Calculated properties

potassium lanthanum sulfide (KLaS₂) (space group R3̄m, no. 166), conduction electrons; HSE06 + SOC; thermopower at 300 K for a doping level of 1e+18 cm⁻³: -546 μV K⁻¹; thermopower at 300 K for a doping level of 1e+19 cm⁻³: -349 μV K⁻¹; thermopower at 300 K for a doping level of 1e+20 cm⁻³: -163 μV K⁻¹; thermopower at 300 K for a doping level of 1e+21 cm⁻³: -45 μV K⁻¹
SnBrCl (space group Pnma, no. 62), holes in the valence band; r2SCAN + SOC; thermopower at 300 K for a doping level of 1e+18 cm⁻³: 666 μV K⁻¹; thermopower at 300 K for a doping level of 1e+19 cm⁻³: 468 μV K⁻¹; thermopower at 300 K for a doping level of 1e+20 cm⁻³: 274 μV K⁻¹; thermopower at 300 K for a doping level of 1e+21 cm⁻³: 105 μV K⁻¹